{"compound": "orthorhombic Hf0.5Zr0.5O2 between W(001) electrodes with 6.0 more O per nm²", "system": "Zr atom (bonded to 7 O at 1.99 to 2.52 Å; 3.1 Å into the orthorhombic Hf0.5Zr0.5O2 from the electrode's outer plane that the polarization points towards) in a stack", "method": "r²SCAN ΔSCF", "remark": "atoms' shifts narrowly missed their lab check; one small model of the interface; the stack has a lower, rebuilt form; a final state screened by an electron from the metal, up to 1 eV under the poorly screened one; the oxide's binding energies are probably too high", "Zr 3d BE shift vs. ZrF4(g) (solid from EF, gas from E_vac) [eV]": -9.44}
{"compound": "TiN(001)/a-ZrO2/TiN(001) MIM structure with 5.2 added oxygen atoms per nm²", "system": "Zr atom (bonded to 5 O at 1.94 to 2.32 Å; 3.4 Å into the amorphous ZrO2 from the electrode's outer plane) in a stack", "method": "PBEsol ΔSCF on r²SCAN geometries", "remark": "atoms' shifts narrowly missed their lab check; one small model of the interface; a final state screened by an electron from the metal, up to 1 eV under the poorly screened one; the oxide's binding energies are probably too high", "Zr 3d BE shift vs. ZrF4(g) (solid from EF, gas from E_vac) [eV]": -9.15}
{"compound": "orthorhombic Hf0.5Zr0.5O2 between TiN(111) electrodes", "system": "Zr atom (bonded to 4 O at 2.19 to 2.31 Å and 1 Ti at 2.97 Å; 2.5 Å into the orthorhombic Hf0.5Zr0.5O2 from the electrode's outer plane that the polarization points towards) in a stack", "method": "LAK ΔSCF on r²SCAN geometries", "remark": "atoms' shifts narrowly missed their lab check; one small model of the interface; the stack's own moments are left out; a final state screened by an electron from the metal, up to 1 eV under the poorly screened one; the oxide's binding energies are probably too high", "Zr 3d BE shift vs. ZrF4(g) (solid from EF, gas from E_vac) [eV]": -11.38}
{"compound": "amorphous Al2O3 capped with amorphous ZrO2", "system": "mean line of the regular Zr atoms inside the amorphous ZrO2 in a stack", "method": "HSE06 ΔSCF", "remark": "one small model of the interface", "Zr 3d binding energy measured from the amorphous ZrO2 valence-band maximum minus that of gaseous ZrF4 measured from the vacuum level [eV]": -11.94}